Computed values

According to r2SCAN, Co₃Mg₂P (P6₃/mmc) has a reflectance (450 nm) of 52 %, a reflectance (550 nm) of 52 %, a reflectance (633 nm) of 52 % and a reflectance (650 nm) of 52 %.
According to r2SCAN, YbPdCu4 (F-43m) has a reflectance (450 nm) of 51 %, a reflectance (550 nm) of 58 %, a reflectance (633 nm) of 59 % and a reflectance (650 nm) of 61 %.
At the r2SCAN level, Fe₄MnTi₃ (P4/mmm) shows a reflectance (450 nm) of 48 %, a reflectance (550 nm) of 48 %, a reflectance (633 nm) of 49 % and a reflectance (650 nm) of 49 %.
At the r2SCAN level, ZnAuBa (P6̄m2) shows a reflectance (450 nm) of 55 %, a reflectance (550 nm) of 60 %, a reflectance (633 nm) of 56 % and a reflectance (650 nm) of 55 %.
At the r2SCAN level, Al₃Cu₂NiZr₂Y (Amm2) shows a reflectance (450 nm) of 53 %, a reflectance (550 nm) of 52 %, a reflectance (633 nm) of 53 % and a reflectance (650 nm) of 53 %.
At the r2SCAN level, Sn₆Rh₇Ca₄ (Im3̄m) shows a reflectance (450 nm) of 54 %, a reflectance (550 nm) of 57 %, a reflectance (633 nm) of 54 % and a reflectance (650 nm) of 54 %.
According to r2SCAN, AlSc₂Ge₂ (P4/mbm) has a reflectance (450 nm) of 55 %, a reflectance (550 nm) of 54 %, a reflectance (633 nm) of 53 % and a reflectance (650 nm) of 53 %.
According to r2SCAN, Sn₂Ta₅Si (I4/mcm) has a reflectance (450 nm) of 48 %, a reflectance (550 nm) of 54 %, a reflectance (633 nm) of 54 % and a reflectance (650 nm) of 54 %.